First-principles data

PbAtI (Cm) by rev-vdW-DF2 (remark: doubtful: it includes the strain energy of another functional's geometry) -> mixing energy relative to PbAt2 and PbI2 in the P63mc structure 0.326 meV atom⁻¹